Within DFT-PBE, a neutral missing O atom (next to 6 Mg) in ordered Mg₀.₇₅Zn₀.₂₅O (R3̄m) (32-atom cell, chemical potentials of the pure elements) is found to have a defect formation enthalpy ΔH_f of 6.6 eV.
Within DFT-PBEsol, Al₂TaTi(110) surface (Pmmm) (film 4.6 angstroms in thickness) is found to have an average DOS within approximately ±0.2 eV of the Fermi level of 1.262 states/eV per atom.
A neutral Pt vacancy (next to 6 Te) in mitrofanovite Pt3Te4 (R-3m) (28-atom cell, Te-rich) was studied in PET-OMAD-S (machine-learned potential), where its defect formation enthalpy ΔH_f equals 1.7 eV.
Within PET-OMat-S+D3(BJ) (machine-learned potential), ZnMg₃S₂Se₂ (Fmm2) is found to have a Zn₂SSe–Mg₂SSe mixing energy (P4̄m2 endmembers as reference) of 8.546 meV atom⁻¹.
F incorporated on the O sublattice in anti-CdCl2-type Cs₂O (25% F doping, +2% biaxial strain in the (0001) plane) was studied in DFT-r2SCAN, where its cell spin magnetic moment equals 0.969 μ_B and its maximum spin magnetic moment on a single atom equals 0.010 μ_B.
ordered GaAs₀.₂Sb₀.₈ (I4̄m2) was studied in PET-MAD-S 1.6 (machine-learned potential), where its lowest zone-center optical phonon frequency (negative if imaginary) equals 49.55 cm-1.
InScYN₃(112̄0) surface (P3m1) (film 8.4 angstroms in thickness) was studied in PET-OMAD-S+D3(BJ) (machine-learned potential), where its surface energy per unit area equals 2.7 J m⁻².
A (10-10) film of PdTe2 (about 11 Å thick) was studied in PW91 (remark: doubtful), where its average DOS within approximately ±0.2 eV of the Fermi level equals 0.320 states/eV per atom.
Al₂Ga(001) surface (I4/mmm) (film 11.7 angstroms in thickness) was studied in PBE+D2 (remark: doubtful), where its average DOS within approximately ±0.2 eV of the Fermi level equals 0.393 states/eV per atom.
AgLiS (F-43m) was studied in DFT-PBE, where its polycrystalline P-wave velocity equals 4.181 km s⁻¹, its shear sound speed (polycrystalline) equals 2.066 km s⁻¹ and its θ_D^el equals 262.8 K.
Hf2VNbN4 (Pmm2) was studied in DFT-PBEsol, where its average DOS within approximately ±0.4 eV of the Fermi level equals 0.408 states/eV per atom.
Neutral interstitial Cu in BAlSb₂ (R3m) (28-atom cell, chemical potentials of the pure elements) was studied in DFT-PBEsol (remark: doubtful: it includes the strain energy of another functional's geometry), where its defect formation enthalpy ΔH_f equals 1.1 eV.
Within r2SCAN+D3(BJ), a sheet of WSeTe (P6₃mc) (1 monolayer) is found to have a ⟨d_NN⟩ of 2.603 Å, a thickness between the outermost atoms of 3.470 Å and a lattice parameter a of 3.419 Å.
A sheet of 4H-PbI₂ (3 ML) was studied in DFT (LDA), where its conduction band minimum below the vacuum level equals 3.9 eV.
Within PET-OMat-S+D3(BJ) (machine-learned potential), a sheet of BiSb₃SeTe₅ (Cm) (3 ML) is found to have a cleavage energy E_cl of 0.4 J m⁻².
Within DFT (LDA), Ag2F (P-3m1) is found to have an average DOS within approximately ±0.4 eV of the Fermi level of 0.118 states/eV per atom.